r²SCAN gives Pd4 Te1 in No. 43 a mass density of 11.09 g/cm³, an energy relative to competing phases of 49 meV/atom, a cohesive energy per atom of 3.92 eV atom⁻¹ and a D(EF) of 0.65 per eV per atom. Experimentally, Pd4 Te1 (primitive cubic) has a density of 11.4 g/cm³ (pycnometry).
r²SCAN gives As1 Sb1 in No. 10 a mass density of 5.85 g/cm³, an energy relative to competing phases of 16 meV/atom, a cohesive energy per atom of 2.69 eV atom⁻¹ and a D(EF) of 0.11 per eV per atom. Experimentally, As1 Sb1 (allemontite, R-3m) has a density of 6 g/cm³.
r²SCAN gives Cu2 Os1 Zn3 in No. 65 a mass density of 11.07 g/cm³, an energy relative to competing phases of 135 meV/atom, a cohesive energy per atom of 3.36 eV atom⁻¹ and a D(EF) of 0.21 per eV per atom.
r²SCAN predicts that In4C4PH12ClF12 in No. 216 has a mass density of 3.59 g/cm³, an energy relative to competing phases of 60 meV/atom and a cohesive energy per atom of 3.88 eV atom⁻¹.
r²SCAN gives B48 Mn3 Si8 Ti1 in No. 1 a mass density of 2.84 g/cm³, an energy relative to competing phases of 49 meV/atom and a cohesive energy per atom of 5.90 eV atom⁻¹.
r²SCAN predicts that O1 Sn2 Ti6 in No. 139 has a mass density of 6.16 g/cm³, an energy relative to competing phases of 63 meV/atom, a cohesive energy per atom of 5.04 eV atom⁻¹ and a D(EF) of 0.70 per eV per atom.
r²SCAN gives Al1 Ca1 O2 in No. 2 a mass density of 3.16 g/cm³, an energy relative to competing phases of 79 meV/atom, a cohesive energy per atom of 5.79 eV atom⁻¹ and a D(EF) of 0.05 per eV per atom.
r2SCAN+U predicts that Mn3V2O8 in Cmce has a mass density of 4.24 g/cm³ and an energy relative to competing phases of -18 meV/atom.
r²SCAN gives Sr3V2MoGe3 in P21/m a mass density of 5.17 g/cm³, an energy relative to competing phases of 72 meV/atom, a cohesive energy per atom of 4.02 eV atom⁻¹ and a D(EF) of 0.48 per eV per atom.
r2SCAN+rVV10 gives In2SbTe5 in P-3m1 a mass density of 6.08 g/cm³, an energy relative to competing phases of 28 meV/atom, a cohesive energy per atom of 2.85 eV atom⁻¹ and a D(EF) of 0.02 per eV per atom.
r²SCAN predicts that BeCN2 in Pc has a mass density of 2.84 g/cm³, an energy relative to competing phases of 115 meV/atom and a cohesive energy per atom of 5.73 eV atom⁻¹.
r²SCAN gives P2 Sn1 Zn1 in No. 33 a mass density of 4.52 g/cm³, an energy relative to competing phases of 10 meV/atom and a cohesive energy per atom of 3.14 eV atom⁻¹. As measured, P2 Sn1 Zn1 (chalcopyrite, I-42d) has a density of 4.53 g/cm³ (from lattice constants).
r2SCAN+U+rVV10 predicts that Mo1 O7 V2 in No. 4 has a mass density of 4.85 g/cm³ and an energy relative to competing phases of 21 meV/atom.
r²SCAN gives Hf3N4 in Pnma a mass density of 11.83 g/cm³ and a cohesive energy per atom of 7.31 eV atom⁻¹. In experiments on Hf3N4 (cubic (c-Hf3N4), I-43d), the density is 13.06 g/cm³.
r2SCAN+U predicts that BiZnFe11O19 in P63mc has a mass density of 5.62 g/cm³ and an energy relative to competing phases of 33 meV/atom.
r²SCAN gives Al9 Mn4 in No. 194 a mass density of 4.02 g/cm³, a cohesive energy per atom of 3.66 eV atom⁻¹ and a D(EF) of 0.46 per eV per atom.